Calculated properties

Calculations on the 108 O atoms in amorphous indium gallium oxide with an atomic In:Ga ratio of 2:1 (pristine structure from quench run 4) with LAK on r2SCAN geometries (remark: such values missed their lab check; a learned potential made the glass) yield a mean absolute ¹⁷O NQCC (C_Q) over all O nuclei of 3.17 MHz, an average absolute nuclear quadrupole coupling constant (C_Q) of ¹⁷O for the 43 sites with 3-fold metal coordination of 4.24 MHz and an average absolute nuclear quadrupole coupling constant (C_Q) of ¹⁷O for the 65 sites with 4-fold metal coordination of 2.46 MHz. Calculations on the 102 O atoms in amorphous phase of In-Ga-Zn-O with 3:2:1 cation stoichiometry (pristine structure from quench run 4) with LAK on r2SCAN geometries (remark: such values missed their lab check; a learned potential made the glass) yield a mean absolute ¹⁷O NQCC (C_Q) over all O nuclei of 3.50 MHz, an average absolute nuclear quadrupole coupling constant (C_Q) of ¹⁷O for the 46 sites with 3-fold metal coordination of 4.47 MHz and an average absolute nuclear quadrupole coupling constant (C_Q) of ¹⁷O for the 55 sites with 4-fold metal coordination of 2.70 MHz.